Simulation summary

Formula	Space group	Theory	Ba-site Vzz [×10²¹ V/m²]	Quadrupole asymmetry parameter for barium	Size of the Ba NMR quadrupolar coupling CQ [MHz]	max. NQR freq. (Ba) [MHz]	Bi-site Vzz [×10²¹ V/m²]	Quadrupole asymmetry parameter for bismuth
orthorhombic BaBi₂S₄	Cmcm	r2SCAN+rVV10	7.60	0.08	43.4	21.7	-13.1	0.06